| Formula | Symmetry | Theory | Result |
|---|---|---|---|
| C11H19Cl2NO3RuS2 | P-1 | r2SCAN+rVV10 | Cl 3p PDOS per atom integrated over occupied states 5.6; centre of gravity of the occupied Cl 3p states with respect to the top of the valence band -2.38 eV |
| C₁₀H₁₀ClNO₃ | P2₁, No. 4 | r2SCAN+rVV10 | N 2p PDOS per atom integrated over occupied states 3.4; centre of gravity of the occupied N 2p states with respect to the top of the valence band -5.66 eV; Cl 3p PDOS per atom integrated over occupied states 5.1; centre of gravity of the occupied Cl 3p states with respect to the top of the valence band -3.35 eV |
| (O₂)Pd₂(HF)₂(HF₂)F₈ | P1̄, No. 2 | r2SCAN+rVV10 | Pd 4d PDOS per atom integrated over occupied states 7.5; centre of gravity of the occupied Pd 4d states with respect to the top of the valence band -3.46 eV; O 2p PDOS per atom integrated over occupied states 3.4; centre of gravity of the occupied O 2p states with respect to the top of the valence band -6.93 eV; H 1s PDOS per atom integrated over occupied states 0.3; centre of gravity of the occupied H 1s states with respect to the top of the valence band -7.41 eV |
| B2TeO5 | C2/c | r2SCAN+rVV10 | O 2p PDOS per atom integrated over occupied states 4.9; centre of gravity of the occupied O 2p states with respect to the top of the valence band -3.10 eV |
| Pb₂SnAs₂S₆ | P3̄, No. 147 | r2SCAN+rVV10 | As 4s PDOS per atom integrated over occupied states 1.7; centre of gravity of the occupied As 4s states with respect to the top of the valence band -11.90 eV; As 4p PDOS per atom integrated over occupied states 2.8; S 3p PDOS per atom integrated over occupied states 4.5; centre of gravity of the occupied S 3p states with respect to the top of the valence band -3.54 eV |
| Ba₂RuNbO₆ | Fm3̄m, No. 225 | DFT (r2SCAN) | O 2p PDOS per atom integrated over occupied states 5.0; EF-referenced center of mass of the occupied O 2p partial DOS -4.37 eV |
| BaSr₂Pt₂ | P4/mbm, No. 127 | DFT (r2SCAN) | Ba 5p PDOS per atom integrated over occupied states 5.9; EF-referenced center of mass of the occupied Ba 5p partial DOS -13.92 eV; Pt 5d PDOS per atom integrated over occupied states 9.5; EF-referenced center of mass of the occupied Pt 5d partial DOS -2.67 eV |
| CoSO₄ (cobalt sulphate) | I4̄, No. 82 | r2SCAN+U | Co 3d PDOS per atom integrated over occupied states 7.2; centre of gravity of the occupied Co 3d states with respect to the top of the valence band -2.45 eV; S 3p PDOS per atom integrated over occupied states 1.2; centre of gravity of the occupied S 3p states with respect to the top of the valence band -6.95 eV; O 2p PDOS per atom integrated over occupied states 4.9; centre of gravity of the occupied O 2p states with respect to the top of the valence band -3.70 eV |
| Eu₆Mg₇H₂₆ | C2/m, No. 12 | DFT (r2SCAN) | Eu 5d PDOS per atom integrated over occupied states 1.5; centre of gravity of the occupied Eu 5d states with respect to the top of the valence band -4.70 eV; Eu 4f PDOS per atom integrated over occupied states 6.9; centre of gravity of the occupied Eu 4f states with respect to the top of the valence band -0.24 eV; H 1s PDOS per atom integrated over occupied states 1.4; centre of gravity of the occupied H 1s states with respect to the top of the valence band -4.83 eV |
| C₁₂H₁₄N₂O₅ | P1̄, No. 2 | r2SCAN+rVV10 | N 2p PDOS per atom integrated over occupied states 2.8; centre of gravity of the occupied N 2p states with respect to the top of the valence band -5.79 eV |
| Y2Pt4InSi3 | P-4m2 | DFT (r2SCAN) | Y 4d PDOS per atom integrated over occupied states 2.0; EF-referenced center of mass of the occupied Y 4d partial DOS -2.91 eV; Pt 5d PDOS per atom integrated over occupied states 9.0; EF-referenced center of mass of the occupied Pt 5d partial DOS -4.23 eV; In 5s PDOS per atom integrated over occupied states 1.1; EF-referenced center of mass of the occupied In 5s partial DOS -6.75 eV |
| Sc₃NbN₄ | Cmmm, No. 65 | DFT (r2SCAN) | Sc 3d PDOS per atom integrated over occupied states 1.5; EF-referenced center of mass of the occupied Sc 3d partial DOS -4.15 eV; Nb 4d PDOS per atom integrated over occupied states 3.3; EF-referenced center of mass of the occupied Nb 4d partial DOS -4.33 eV; N 2p PDOS per atom integrated over occupied states 4.2; EF-referenced center of mass of the occupied N 2p partial DOS -4.61 eV |